Calculated properties

| formula | symmetry | theory | result |
|---|---|---|---|
| orthorhombic Hf3SnC | Cmcm | r2SCAN meta-GGA | unscreened plasma frequency ω_p from the r²SCAN functional 3.89 eV; ρ(300 K) for 8 nm × 8 nm wire from r2SCAN 24.9 uOhm cm; ρ_ph(77 K) from Ziman's formula with r2SCAN 4.87 uOhm cm; τ_Drude (300 K, r2SCAN) 11.5 fs; phonon-limited temperature coefficient of resistivity α (r2SCAN, 300 K) 0.371 % per K; ρ_max/ρ_min over crystal directions 3.69 |
| monoclinic Sc5O5N | C2/m | r2SCAN meta-GGA | unscreened plasma frequency ω_p from the r²SCAN functional 4.28 eV; ρ(300 K) for 8 nm × 8 nm wire from r2SCAN 25.3 uOhm cm; Ziman resistivity ρ_e-ph at T = 77 K 0.72 uOhm cm; τ_Drude (300 K, r2SCAN) 13.8 fs; phonon-limited temperature coefficient of resistivity α (r2SCAN, 300 K) 0.489 % per K; resistivity ratio of the least conductive to the most conductive direction at the r2SCAN level 1.80 |
| orthorhombic V4CrOs | Cmmm | r2SCAN meta-GGA | unscreened plasma frequency ω_p from the r²SCAN functional 5.52 eV; ρ(300 K) for 8 nm × 8 nm wire from r2SCAN 14.9 uOhm cm; ρ_ph(77 K) from Ziman's formula with r2SCAN 0.52 uOhm cm; τ_Drude (300 K, r2SCAN) 24.4 fs; relative temperature coefficient of the electron-phonon resistivity, d(ln ρ)/dT, at 300 K 0.411 % per K; resistivity ratio of the least conductive to the most conductive direction at the r2SCAN level 1.39 |
| YAuIn | P-62m | the bands' velocities (r2SCAN, with PBEsol's spin-orbit correction) | unscreened plasma frequency ω_p from the r²SCAN functional 3.27 eV |
| orthorhombic Hf3BN2 | Immm | the bands' velocities (r2SCAN, with PBEsol's spin-orbit correction) | unscreened plasma frequency ω_p from the r²SCAN functional 5.26 eV |
| Tm4Os7Ge6 | Im-3m | r2SCAN meta-GGA | unscreened plasma frequency ω_p from the r²SCAN functional 2.61 eV; ρ(300 K) for 8 nm × 8 nm wire from r2SCAN 137.3 uOhm cm; ρ_ph(77 K) from Ziman's formula with r2SCAN 21.42 uOhm cm; τ_Drude(300 K) 6.32 fs; phonon-limited temperature coefficient of resistivity α (r2SCAN, 300 K) 0.350 % per K; resistivity ratio of the least conductive to the most conductive direction at the r2SCAN level 1.00 |
| Ta2AlC MAX phase | P63/mmc | the bands' velocities (r2SCAN, with PBEsol's spin-orbit correction) | unscreened plasma frequency ω_p from the r²SCAN functional 4.85 eV |
| rhombohedral La4Pt3 | R-3c | r2SCAN meta-GGA | unscreened plasma frequency ω_p from the r²SCAN functional 1.89 eV; ρ(300 K) for 8 nm × 8 nm wire from r2SCAN 195.7 uOhm cm; ρ_ph(77 K) from Ziman's formula with r2SCAN 42.47 uOhm cm; τ_Drude (300 K, r2SCAN) 7.3 fs; phonon-limited temperature coefficient of resistivity α (r2SCAN, 300 K) 0.339 % per K; ρ_max/ρ_min over crystal directions 1.19 |